transition-state theory on optB88-vdW//r2SCAN+rVV10 gives the reaction O-H* + CoCp2 → O-Co(C5H5)* + CpH (CoCp2 = bis(cyclopentadienyl)cobalt) at a full inhibitor layer of acetic acid (bound by AcOH + OH* → C2H3O2* + H2O; 3.4 per nm²) on amorphous SiO2 with 4.1×10¹⁴ OH/cm² (A = 1.45 nm², P = 10 Pa) (remark: not checked against measurements; an unconfirmed saddle; one patch of a glass that a learned potential made; the slab has a lower form; with estimated vibrations) an Arrhenius activation energy for reaction from the adsorbed state (250 °C) of 1.35 eV, a base-10 logarithm of the unimolecular rate constant from the adsorbed state in s⁻¹ at 250 °C of -2.1, a log10 of the reverse rate constant in s⁻¹ at 250 °C of 10.8 and a log10 of the reactive sticking probability at 250 °C of -11.7.

transition-state theory on rev-vdW-DF2//r2SCAN+rVV10 gives the reaction O-H* + BuCN → O-(BuCN·H)* (BuCN = pentanenitrile) on amorphous HfO2 with 6.7×10¹⁴ OH/cm² (A = 1.19 nm², P = 10 Pa) (remark: this method missed its lab check on sticking probabilities; one patch of a glass that a learned potential made) an Arrhenius activation energy for reaction from the adsorbed state (250 °C) of 1.22 eV, a base-10 logarithm of the unimolecular rate constant from the adsorbed state in s⁻¹ at 250 °C of -1.2, a log10 of the reverse rate constant in s⁻¹ at 250 °C of 1.0 and a log10 of the forward rate per site in s⁻¹ at 250 °C, ignoring the reverse reaction of -6.3.

transition-state theory on optB88-vdW//r2SCAN+rVV10 gives the reaction N-H* + MoOF4 → N-MoOF3* + HF on amorphous Si3N4 surface with 4.3 NH2 nm⁻² and 4.3 NH nm⁻² (A = 1.16 nm², P = 10 Pa) (remark: r2SCAN+rVV10 missed its lab check on sticking probabilities; an electron probably moves on adsorption; its edge-sharing tetrahedra may be unusually reactive; one patch of a glass that a learned potential made; the slab has a lower form; with estimated vibrations) an Arrhenius activation energy for reaction from the adsorbed state (250 °C) of 0.74 eV and a base-10 logarithm of the unimolecular rate constant from the adsorbed state in s⁻¹ at 250 °C of 7.0.

transition-state theory on r2SCAN+rVV10 gives the reaction Hf(NMe2)4 → C8H23HfN4* + H* (by C-H scission; Hf(NMe2)4 = tetrakis(dimethylamido)hafnium) at a full inhibitor layer of acetic acid (bound by AcOH → C2H3O2* + ½ H2; 7.6 per nm²), less one molecule per cell, on bare Ru(0001) (1.57 nm² cell, gas at 10 Pa) (remark: not checked against measurements; an unconfirmed saddle; with estimated vibrations) an Arrhenius activation energy for reaction from the adsorbed state (250 °C) of 0.70 eV, a lg(A/s⁻¹) for the forward reaction of the adsorbed reactant, T = 250 °C of 8.6, a base-10 logarithm of the unimolecular rate constant from the adsorbed state in s⁻¹ at 250 °C of 1.8 and a log10 of the reactive sticking probability at 250 °C of -12.4.

transition-state theory on r2SCAN+rVV10 gives the reaction SiMe3(NMe2) → C5H14NSi* + H* (by C-H scission; SiMe3(NMe2) = (dimethylamino)trimethylsilane) on Co(0001) surface with a full monolayer of hydrogen adsorbed at fcc sites (A = 0.84 nm², P = 10 Pa) (remark: this method missed its lab check on sticking probabilities; another reaction may be faster) an Arrhenius activation energy for reaction from the adsorbed state (250 °C) of 1.92 eV, a lg(A/s⁻¹) for the forward reaction of the adsorbed reactant, T = 250 °C of 12.7, a base-10 logarithm of the unimolecular rate constant from the adsorbed state in s⁻¹ at 250 °C of -5.8 and a log10 of the reactive sticking probability at 250 °C of -17.3.

transition-state theory on rev-vdW-DF2//r2SCAN+rVV10 predicts that the reaction Mo(CO)6 → Mo(CO)5* + CO at a full inhibitor layer of (dimethylamino)dimethyl(octyl)silane (bound by SiMe2(nOct)(NMe2) + H* → SiC10H23* + C2H7N; 2.7 per nm²) on amorphous Al2O3 with 7.2 OH per nm² (1.11 nm² cell, gas at 10 Pa) (remark: not checked against measurements; from a constrained structure, not a true saddle; one patch of a glass that a learned potential made; the slab has a lower form; with estimated vibrations) has an Arrhenius activation energy for reaction from the adsorbed state (250 °C) of 6.62 eV, a base-10 logarithm of the unimolecular rate constant from the adsorbed state in s⁻¹ at 250 °C of -51.5 and a log10 of the reactive sticking probability at 250 °C of -62.1.

transition-state theory on r2SCAN+rVV10 predicts that the reaction MoCl5 → MoCl4* + Cl* at a full inhibitor layer of ethanol (bound by EtOH → C2H5O* + ½ H2; 6.7 per nm²) on clean TiN (100) facet (A = 1.78 nm², P = 10 Pa) (remark: not checked against measurements; an unconfirmed saddle; each molecule is taken to wait as the bound ion; the adsorbed precursor is ionized, so this holds only at about one per cell; with estimated vibrations) has an Arrhenius activation energy for reaction from the adsorbed state (400 °C) of 0.66 eV, a lg(A/s⁻¹) for the forward reaction of the adsorbed reactant, T = 400 °C of 10.8, a base-10 logarithm of the unimolecular rate constant from the adsorbed state in s⁻¹ at 400 °C of 5.9 and a log10 of the forward rate per site in s⁻¹ at 400 °C, ignoring the reverse reaction of 3.6.

transition-state theory on r2SCAN+rVV10 predicts that the reaction WCl5 → WCl4* + Cl* at a full inhibitor layer of butanethiol (bound by BuSH → C4H9* + S* + ½ H2; 2.7 per nm²) on bare W(110) (1.48 nm² cell, gas at 10 Pa) (remark: not checked against measurements; from a constrained structure, not a true saddle; the adsorbed precursor is ionized, so this holds only at about one per cell; the inhibitors move aside, over an unknown barrier; the rate leaves out the wait in a deeper state, so may be far too fast; the top may be a constrained point on the way into the layer; with estimated vibrations) has an Arrhenius activation energy for reaction from the adsorbed state (400 °C) of 0.27 eV, a lg(A/s⁻¹) for the forward reaction of the adsorbed reactant, T = 400 °C of 12.2, a base-10 logarithm of the unimolecular rate constant from the adsorbed state in s⁻¹ at 400 °C of 10.2 and a log10 of the forward rate per site in s⁻¹ at 400 °C, ignoring the reverse reaction of 4.0.

transition-state theory on rev-vdW-DF2//r2SCAN+rVV10 gives the reaction [C4H9S]* + AlMe3 → Me* + [C4H9S]AlMe2 (AlMe3 = trimethylaluminium) at a full inhibitor layer of butanethiol (bound by BuSH → C4H9S* + ½ H2; 6.1 per nm²) on bare Cu(111) (1.48 nm² cell, gas at 10 Pa) (remark: not checked against measurements; a higher saddle may lie on the way; from a constrained structure, not a true saddle; with estimated vibrations) an Arrhenius activation energy for reaction from the adsorbed state (250 °C) of 2.79 eV, a base-10 logarithm of the unimolecular rate constant from the adsorbed state in s⁻¹ at 250 °C of -15.5 and a log10 of the reactive sticking probability at 250 °C of -29.5.

transition-state theory on r2SCAN+rVV10 gives the reaction Ru(EtCp)2 → C14H17Ru* + H* (by C-H scission, on the surface's metal atoms; Ru(EtCp)2 = bis(ethylcyclopentadienyl)ruthenium) at a full inhibitor layer of (dimethylamino)trimethylsilane (bound by SiMe3(NMe2) + H* → SiC3H9* + C2H7N; 2.5 per nm²), less one molecule per cell, on amorphous-like RuO2 layer on Ru(0001) with 3.8 surface OH per nm² (modelling Ru's native oxide) (A = 1.57 nm², P = 10 Pa) (remark: not checked against measurements; from a constrained structure, not a true saddle; one patch of a glass that a learned potential made; with estimated vibrations) an Arrhenius activation energy for reaction from the adsorbed state (250 °C) of 0.68 eV, a lg(A/s⁻¹) for the forward reaction of the adsorbed reactant, T = 250 °C of 12.6, a base-10 logarithm of the unimolecular rate constant from the adsorbed state in s⁻¹ at 250 °C of 6.0 and a log10 of the forward rate per site in s⁻¹ at 250 °C, ignoring the reverse reaction of -0.5.

transition-state theory on rev-vdW-DF2//r2SCAN+rVV10 gives the reaction O-H* + Hf(NMe2)4 → O-Hf(NMe2)3* + HNMe2 (Hf(NMe2)4 = tetrakis(dimethylamido)hafnium) at a full inhibitor layer of bis(dimethylamino)dimethylsilane (bound by SiMe2(NMe2)2 + H* → SiC4H12N* + C2H7N; 1.4 per nm²) on Cu2O(100) with 5.6 bridging OH/nm² (model of native copper oxide) (A = 1.43 nm², P = 10 Pa) (remark: not checked against measurements; an unconfirmed saddle; with estimated vibrations) an Arrhenius activation energy for reaction from the adsorbed state (250 °C) of 0.67 eV, a base-10 logarithm of the unimolecular rate constant from the adsorbed state in s⁻¹ at 250 °C of 3.5, a log10 of the reverse rate constant in s⁻¹ at 250 °C of 3.1 and a log10 of the reactive sticking probability at 250 °C of -9.6.

transition-state theory on optB88-vdW//r2SCAN+rVV10 predicts that the reaction NH2* + aniline → NHPh* + NH3 on a-Si2N2O with mixed termination (1.7 NH2 + 3.4 OH + 3.4 NH per nm²) (A = 1.18 nm², P = 10 Pa) (remark: r2SCAN+rVV10 missed its lab check on sticking probabilities; a lower path may exist; its edge-sharing tetrahedra may be unusually reactive; one patch of a glass that a learned potential made; the slab has a lower form) has an Arrhenius activation energy for reaction from the adsorbed state (250 °C) of 1.55 eV, a base-10 logarithm of the unimolecular rate constant from the adsorbed state in s⁻¹ at 250 °C of -3.6, a log10 of the reverse rate constant in s⁻¹ at 250 °C of -2.3 and a log10 of the reactive sticking probability at 250 °C of -13.0.

transition-state theory on HSE06-D3(BJ)//r2SCAN+rVV10 gives the reaction OH* + EtOH → OEt* + H2O (EtOH = ethanol) on amorphous Ta2O5 with 4.7×10¹⁴ OH/cm² (A = 1.27 nm², P = 10 Pa) (remark: r2SCAN+rVV10 missed its lab check on sticking probabilities; one patch of a glass that a learned potential made; the slab has a lower form) an Arrhenius activation energy for reaction from the adsorbed state (250 °C) of 0.63 eV, a base-10 logarithm of the unimolecular rate constant from the adsorbed state in s⁻¹ at 250 °C of 6.4, a log10 of the reverse rate constant in s⁻¹ at 250 °C of 8.5 and a log10 of the reactive sticking probability at 250 °C of -0.8.

transition-state theory on optB88-vdW//r2SCAN+rVV10 predicts that the reaction Mo(PhEt)2 → C16H19Mo* + H* (by C-H scission; Mo(PhEt)2 = bis(ethylbenzene)molybdenum) at a full inhibitor layer of 3-hexyne (bound by hexyne → C6H9* + ½ H2; 3.3 per nm²) on bare Mo(110) (1.54 nm² cell, gas at 10 Pa) (remark: not checked against measurements; with estimated vibrations) has an Arrhenius activation energy for reaction from the adsorbed state (250 °C) of 1.92 eV, a base-10 logarithm of the unimolecular rate constant from the adsorbed state in s⁻¹ at 250 °C of -6.1 and a log10 of the reverse rate constant in s⁻¹ at 250 °C of 5.1.

transition-state theory on r2SCAN+rVV10 gives the reaction [C4H10O3P]H* + HfCl4 → [C4H10O3P]HfCl3* + HCl at a full inhibitor layer of butylphosphonic acid (bound by BuPO3H2 + OH* → PC4H10O3* + H2O; 4.5 per nm²) on hydroxylated m-ZrO2(-111) with 4.5 bridging OH/nm² (A = 1.33 nm², P = 10 Pa) (remark: not checked against measurements; an unconfirmed saddle; the reference layer relaxed to a lower form; with estimated vibrations) an Arrhenius activation energy for reaction from the adsorbed state (250 °C) of 1.44 eV, a lg(A/s⁻¹) for the forward reaction of the adsorbed reactant, T = 250 °C of 13.1, a base-10 logarithm of the unimolecular rate constant from the adsorbed state in s⁻¹ at 250 °C of -0.8 and a log10 of the reactive sticking probability at 250 °C of -5.8.

transition-state theory on HSE06-D3(BJ)//r2SCAN+rVV10 gives the reaction NH2* + BuSH → SBu* + NH3 (BuSH = butanethiol) on Si(100)(2×1) saturated with one NH2/H pair per dimer (all NH2 on one side of the row) (A = 1.18 nm², P = 10 Pa) (remark: r2SCAN+rVV10 missed its lab check on sticking probabilities) an Arrhenius activation energy for reaction from the adsorbed state (250 °C) of 0.52 eV, a base-10 logarithm of the unimolecular rate constant from the adsorbed state in s⁻¹ at 250 °C of 5.1, a log10 of the reverse rate constant in s⁻¹ at 250 °C of 4.1 and a log10 of the reactive sticking probability at 250 °C of -6.5.